Q: What does scalar-relativistic PBE0 give for a free pair of neutral oxygen and bismuth atoms (lowest state found, referenced to the free atoms) (remark: not checked against measurements; lacks spin-orbit coupling, which matters here)?
A: The interaction energy (1.5 Å apart) is 2.204 eV, the interaction energy (1.6 Å apart) is -0.830 eV and the interaction energy (1.8 Å apart) is -3.205 eV.

Q: What does scalar-relativistic LDA give for a free pair of neutral scandium and xenon atoms (lowest state found, referenced to the free atoms) (remark: not checked against measurements)?
A: The interaction energy (3.25 Å apart) is -0.049 eV, the interaction energy (3.5 Å apart) is -0.072 eV and the interaction energy (3.75 Å apart) is -0.080 eV.

Task: estimate the scalar-relativistic Hartree-Fock result for a free pair of neutral iron and strontium atoms (lowest state found, referenced to the free atoms) (remark: not checked against measurements).
Answer: interaction energy (0.25 Å apart) 10134.5 eV, interaction energy (0.3 Å apart) 6727.1 eV, interaction energy (0.35 Å apart) 4459.1 eV, interaction energy (0.4 Å apart) 3074.5 eV, interaction energy (0.45 Å apart) 2209.9 eV and interaction energy (0.5 Å apart) 1624.1 eV

Q: What does scalar-relativistic LDA give for a free pair of neutral chlorine and germanium atoms (lowest state found, referenced to the free atoms) (remark: not checked against measurements)?
A: The interaction energy (0.2 Å apart) is 10178.6 eV, the interaction energy (0.25 Å apart) is 6273.1 eV, the interaction energy (0.3 Å apart) is 4044.8 eV, the interaction energy (0.35 Å apart) is 2739.1 eV, the interaction energy (0.4 Å apart) is 1941.1 eV and the interaction energy (0.45 Å apart) is 1426.7 eV.

Q: What does scalar-relativistic r²SCAN give for a free pair of neutral bromine and cesium atoms (lowest state found, referenced to the free atoms) (remark: not checked against measurements)?
A: The interaction energy (1.3 Å apart) is 81.70 eV, the interaction energy (1.4 Å apart) is 57.26 eV, the interaction energy (1.5 Å apart) is 40.16 eV, the interaction energy (1.6 Å apart) is 28.17 eV, the interaction energy (1.8 Å apart) is 13.24 eV and the interaction energy (2 Å apart) is 4.947 eV.

Task: estimate the scalar-relativistic MP2 result for an isolated pair of neutral Ga and Ru atoms (lowest electronic state found, relative to the separate atoms) (remark: not checked against measurements; less sure, as one determinant describes the pair poorly).
Answer: interaction energy (1.2 Å apart) 56.62 eV

Task: estimate the scalar-relativistic PBE0 result for a free pair of neutral scandium and lutetium atoms (lowest state found, referenced to the free atoms) (remark: not checked against measurements).
Answer: interaction energy (0.3 Å apart) 8466.6 eV, interaction energy (0.35 Å apart) 5635.1 eV, interaction energy (0.4 Å apart) 3855.2 eV, interaction energy (0.45 Å apart) 2679.4 eV, interaction energy (0.5 Å apart) 1905.9 eV and interaction energy (0.6 Å apart) 1036.5 eV

Task: estimate the scalar-relativistic CCSD(T) result for a free pair of neutral copper and arsenic atoms (lowest state found, referenced to the free atoms) (remark: not checked against measurements).
Answer: interaction energy (2 Å apart) -1.598 eV

Task: estimate the scalar-relativistic r²SCAN result for an isolated pair of neutral As and Ba atoms (lowest electronic state found, relative to the separate atoms) (remark: not checked against measurements).
Answer: interaction energy (0.7 Å apart) 885.0 eV, interaction energy (0.8 Å apart) 535.5 eV, interaction energy (0.9 Å apart) 334.2 eV, interaction energy (1 Å apart) 217.8 eV, interaction energy (1.1 Å apart) 146.4 eV and interaction energy (1.2 Å apart) 99.77 eV

Task: estimate the scalar-relativistic r²SCAN result for a free pair of neutral sodium and germanium atoms (lowest state found, referenced to the free atoms) (remark: not checked against measurements).
Answer: interaction energy (1.6 Å apart) 5.535 eV, interaction energy (1.8 Å apart) 2.191 eV, interaction energy (2 Å apart) 0.278 eV, interaction energy (2.2 Å apart) -0.764 eV and interaction energy (2.4 Å apart) -1.274 eV

Task: estimate the scalar-relativistic Hartree-Fock result for an isolated Sb⁰–Sb⁰ atom pair (lowest state found, referenced to the free atoms) (remark: not checked against measurements).
Answer: interaction energy (2.4 Å apart) -0.148 eV

Task: estimate the scalar-relativistic CCSD(T) result for a free pair of neutral helium and lead atoms (lowest state found, referenced to the free atoms) (remark: not checked against measurements).
Answer: interaction energy (0.1 Å apart) 9939.8 eV, interaction energy (0.125 Å apart) 6761.5 eV, interaction energy (0.15 Å apart) 4804.5 eV, interaction energy (0.2 Å apart) 2675.1 eV, interaction energy (0.25 Å apart) 1658.5 eV and interaction energy (0.3 Å apart) 1104.0 eV

Q: What does scalar-relativistic r²SCAN give for a free pair of neutral aluminum and ruthenium atoms (lowest state found, referenced to the free atoms) (remark: not checked against measurements)?
A: The interaction energy (1.1 Å apart) is 59.07 eV, the interaction energy (1.2 Å apart) is 36.76 eV, the interaction energy (1.3 Å apart) is 22.78 eV, the interaction energy (1.4 Å apart) is 13.49 eV, the interaction energy (1.5 Å apart) is 7.444 eV and the interaction energy (1.6 Å apart) is 3.554 eV.

Q: What does scalar-relativistic MP2 give for a free pair of neutral sodium and tellurium atoms (lowest state found, referenced to the free atoms) (remark: not checked against measurements)?
A: The interaction energy (0.25 Å apart) is 6292.1 eV, the interaction energy (0.3 Å apart) is 4176.4 eV, the interaction energy (0.35 Å apart) is 2916.5 eV, the interaction energy (0.45 Å apart) is 1497.2 eV, the interaction energy (0.5 Å apart) is 1102.9 eV and the interaction energy (0.6 Å apart) is 638.9 eV.

Task: estimate the scalar-relativistic PBE0 result for a free pair of neutral manganese and strontium atoms (lowest state found, referenced to the free atoms) (remark: not checked against measurements).
Answer: interaction energy (2 Å apart) 2.681 eV, interaction energy (2.2 Å apart) 1.886 eV, interaction energy (2.4 Å apart) 1.327 eV, interaction energy (2.6 Å apart) 0.772 eV, interaction energy (2.8 Å apart) 0.468 eV and interaction energy (3 Å apart) 0.347 eV

Q: What does scalar-relativistic CCSD(T) give for a free pair of neutral silver and indium atoms (lowest state found, referenced to the free atoms) (remark: not checked against measurements)?
A: The interaction energy (1.5 Å apart) is 30.12 eV, the interaction energy (1.6 Å apart) is 18.83 eV, the interaction energy (1.8 Å apart) is 6.673 eV, the interaction energy (2 Å apart) is 1.477 eV, the interaction energy (2.2 Å apart) is -0.718 eV and the interaction energy (2.4 Å apart) is -1.589 eV.

Q: What does scalar-relativistic PBE0 give for a free pair of neutral technetium and silver atoms (lowest state found, referenced to the free atoms) (remark: not checked against measurements)?
A: The interaction energy (2.4 Å apart) is -1.128 eV.

Q: What does scalar-relativistic CCSD(T) give for a free pair of neutral neon and germanium atoms (lowest state found, referenced to the free atoms) (remark: not checked against measurements; less sure, as one determinant describes the pair poorly)?
A: The interaction energy (0.7 Å apart) is 230.0 eV.

Q: What does scalar-relativistic MP2 give for an isolated pair of neutral S and Y atoms (lowest electronic state found, relative to the separate atoms) (remark: not checked against measurements)?
A: The interaction energy (2 Å apart) is -4.385 eV.

Q: What does scalar-relativistic Hartree-Fock give for an isolated pair of neutral V and Rb atoms (lowest electronic state found, relative to the separate atoms) (remark: not checked against measurements)?
A: The interaction energy (0.25 Å apart) is 8988.7 eV, the interaction energy (0.3 Å apart) is 5915.5 eV, the interaction energy (0.35 Å apart) is 4081.5 eV, the interaction energy (0.4 Å apart) is 2788.7 eV, the interaction energy (0.45 Å apart) is 1972.4 eV and the interaction energy (0.5 Å apart) is 1445.0 eV.

Q: What does scalar-relativistic r²SCAN give for an isolated pair of neutral O and Ca atoms (lowest electronic state found, relative to the separate atoms) (remark: not checked against measurements)?
A: The interaction energy (0.8 Å apart) is 71.95 eV, the interaction energy (0.9 Å apart) is 40.30 eV, the interaction energy (1 Å apart) is 22.69 eV, the interaction energy (1.1 Å apart) is 12.46 eV, the interaction energy (1.2 Å apart) is 6.030 eV and the interaction energy (1.3 Å apart) is 1.680 eV.

Task: estimate the scalar-relativistic PBE0 result for an isolated Kr⁰–Kr⁰ atom pair (lowest state found, referenced to the free atoms) (remark: the same calculation in r2SCAN missed its lab check on noble gases' repulsion below 80 eV).
Answer: interaction energy (0.7 Å apart) 659.4 eV, interaction energy (0.8 Å apart) 410.6 eV, interaction energy (0.9 Å apart) 271.1 eV, interaction energy (1 Å apart) 185.1 eV, interaction energy (1.1 Å apart) 128.4 eV and interaction energy (1.2 Å apart) 90.28 eV

Task: estimate the scalar-relativistic CCSD(T) result for an isolated La⁰–La⁰ atom pair (lowest state found, referenced to the free atoms) (remark: not checked against measurements).
Answer: interaction energy (1.5 Å apart) 57.47 eV, interaction energy (1.6 Å apart) 38.92 eV, interaction energy (1.8 Å apart) 17.16 eV, interaction energy (2 Å apart) 6.427 eV, interaction energy (2.2 Å apart) 1.028 eV and interaction energy (2.4 Å apart) -1.281 eV

Q: What does scalar-relativistic CCSD(T) give for an isolated pair of neutral Si and Hf atoms (lowest electronic state found, relative to the separate atoms) (remark: not checked against measurements)?
A: The interaction energy (0.25 Å apart) is 9486.4 eV, the interaction energy (0.3 Å apart) is 6010.9 eV, the interaction energy (0.5 Å apart) is 1439.7 eV, the interaction energy (0.6 Å apart) is 783.7 eV, the interaction energy (0.7 Å apart) is 459.5 eV and the interaction energy (0.8 Å apart) is 288.0 eV.

Q: What does scalar-relativistic MP2 give for a free pair of neutral rhodium and barium atoms (lowest state found, referenced to the free atoms) (remark: not checked against measurements; less sure, as one determinant describes the pair poorly)?
A: The interaction energy (0.7 Å apart) is 1113.2 eV, the interaction energy (2 Å apart) is -3.485 eV and the interaction energy (2.2 Å apart) is -4.251 eV.

Task: estimate the scalar-relativistic PBE0 result for a free pair of neutral vanadium and yttrium atoms (lowest state found, referenced to the free atoms) (remark: not checked against measurements).
Answer: interaction energy (2 Å apart) -0.302 eV and interaction energy (2.2 Å apart) -0.738 eV

Task: estimate the scalar-relativistic r²SCAN result for a free pair of neutral yttrium and indium atoms (lowest state found, referenced to the free atoms) (remark: not checked against measurements).
Answer: interaction energy (1.3 Å apart) 67.95 eV, interaction energy (1.4 Å apart) 46.77 eV, interaction energy (1.5 Å apart) 32.20 eV, interaction energy (1.6 Å apart) 22.14 eV, interaction energy (1.8 Å apart) 10.37 eV and interaction energy (2 Å apart) 4.440 eV

Q: What does scalar-relativistic Hartree-Fock give for an isolated pair of neutral Sc and Tl atoms (lowest electronic state found, relative to the separate atoms) (remark: not checked against measurements; lacks spin-orbit coupling, which matters here)?
A: The interaction energy (1 Å apart) is 186.6 eV, the interaction energy (1.1 Å apart) is 125.3 eV, the interaction energy (1.2 Å apart) is 85.55 eV, the interaction energy (1.3 Å apart) is 59.24 eV, the interaction energy (1.4 Å apart) is 41.47 eV and the interaction energy (1.5 Å apart) is 29.27 eV.

Q: What does scalar-relativistic MP2 give for an isolated pair of neutral Sc and Sn atoms (lowest electronic state found, relative to the separate atoms) (remark: not checked against measurements)?
A: The interaction energy (0.3 Å apart) is 7037.2 eV, the interaction energy (0.35 Å apart) is 4742.0 eV, the interaction energy (0.4 Å apart) is 3327.5 eV, the interaction energy (0.45 Å apart) is 2413.5 eV, the interaction energy (0.5 Å apart) is 1802.4 eV and the interaction energy (0.6 Å apart) is 1030.4 eV.

Task: estimate the scalar-relativistic LDA result for a free pair of neutral sodium and cadmium atoms (lowest state found, referenced to the free atoms) (remark: not checked against measurements).
Answer: interaction energy (0.5 Å apart) 1027.7 eV, interaction energy (0.6 Å apart) 581.6 eV, interaction energy (0.7 Å apart) 350.0 eV, interaction energy (0.8 Å apart) 221.7 eV, interaction energy (0.9 Å apart) 144.5 eV and interaction energy (1 Å apart) 93.95 eV

Q: What does scalar-relativistic LDA give for an isolated pair of neutral Ta and Os atoms (lowest electronic state found, relative to the separate atoms) (remark: not checked against measurements)?
A: The interaction energy (1 Å apart) is 264.3 eV.

Task: estimate the scalar-relativistic LDA result for a free pair of neutral scandium and arsenic atoms (lowest state found, referenced to the free atoms) (remark: not checked against measurements).
Answer: interaction energy (2 Å apart) -3.296 eV and interaction energy (2.2 Å apart) -4.053 eV